First-principles data

We ran ωB97M-V/SMD//B3LYP-D4 with no outer waters and a literature proton hydration energy on the dissociation of aqueous [IrCl(H₂O)₅]²⁺ into [IrCl(OH)(H₂O)₄]⁺ and H⁺ (remark: this method missed its lab check; the method's mean absolute error on like measurements is 4.1 log units; a structure keeps a stray imaginary mode) and found that its pKa at 25 °C is -0.9 and its standard Gibbs energy of reaction at 25 °C is -5.1 kJ/mol.
We ran PBE0-D3(BJ)/SMD//B3LYP-D4 with 12 explicit outer waters on the aqueous equilibrium [In(C2H8N2)(H2O)4]³⁺ ⇌ [In(C2H8N2)(OH)(H2O)3]²⁺ + H⁺ (ligand, in any protonation state: ethylenediamine) (remark: the same calculation in ωB97M-V/SMD missed its lab check; the method's mean absolute error on like measurements is 2.2 log units) and found that its pKa at 25 °C is 2.9.
When the acid dissociation [MgCl(H₂O)₅]⁺ ⇌ [MgCl(OH)(H₂O)₄] + H⁺ in water is calculated with r²SCAN-D4/SMD//B3LYP-D4 with no outer waters and a literature proton hydration energy (remark: the same calculation in ωB97M-V/SMD missed its lab check; the method's mean absolute error on like measurements is 4.0 log units), the pKa at 25 °C is 14.0.
When the dissociation of aqueous [VCl(H₂O)₅]²⁺ into [VCl(OH)(H₂O)₄]⁺ and H⁺ is calculated with PBE0-D3(BJ)/SMD//B3LYP-D4 with no outer waters and a literature proton hydration energy (remark: the same calculation in ωB97M-V/SMD missed its lab check; the method's mean absolute error on like measurements is 4.1 log units), the pKa at 25 °C is -2.1.